Formula & Symmetry & Case & Functional & Remark & Result \\
\hline
Au$_{4}$Ga$_{3}$Sb$_{3}$ & P3m1 & Ag-on-Au substitution (site 3 of 4), 1 out of 12 & optPBE-vdW & doubtful: it includes the strain energy of another functional's geometry & substitutional energy 0.5 eV \\
C$_{5}$Ta$_{4}$Zr & I4/mmm & - & DFT (PBEsol) & - & lowest optical-branch frequency at the BZ center (negative for an imaginary mode) 99.42 1/cm \\
CaLa$_{2}$O$_{6}$Zr(11-20) surface & R-3 & 8.9 Å thick & DFT (PBEsol) & - & surface energy per unit area 1.0 J/m2 \\
HfSe$_{3}$TeZr & P-3m1 & - & optB88-vdW & - & electronic DOS in a window of about ±0.4 eV centered on the Fermi energy 0.227 states/eV per atom \\
C$_{3}$Si$_{2}$Ta & Cm & neutral C-on-Si antisite defect (site 4 of 4), periodic cell with 36 atoms & DFT (r2SCAN) & - & electronic DOS in a window of about ±0.4 eV centered on the Fermi energy 0.223 states/eV per atom \\
Hf$_{2}$NiPdSi$_{2}$ & R3m & - & DFT (LDA) & - & volume 16 Å3/atom \\
CsAsH2 & Cm & (010) surface, 14.8 Å film & WC & doubtful: it includes the strain energy of another functional's geometry & surface energy per unit area 0.1 J/m2 \\
Cl$_{4}$SrZn & I4$_{1}$/a & - & HSE06+BSE & - & lowest direct exciton binding energy 0.679 eV; energy of the lowest optically active exciton 5.243 eV; RI at 589 nm (incl. excitons) 1.913 \\
Y$_{2}$Zn$_{3}$Zr(10-10) surface & P-3m1 & 4.2 Å thick & AM05 & - & workfunction 2.2 eV \\
BRu$_{3}$(110) surface & Cmcm & 13.3 Å thick & N12 & doubtful: it includes the strain energy of another functional's geometry & surface energy per unit area 3.7 J/m2 \\
LaIrCoO6 & P312 & (11-20) surface, 7.6 Å film & r2SCAN+rVV10 & doubtful: the run may have ended in a false, metastable or unconverged electronic or spin state & workfunction 5.8 eV \\
Ti2TaNb8 & C2/m & (110) surface, 8.6 Å film & r2SCAN+D3(BJ)-ATM & - & electronic DOS in a window of about ±0.2 eV centered on the Fermi energy 1.339 states/eV per atom \\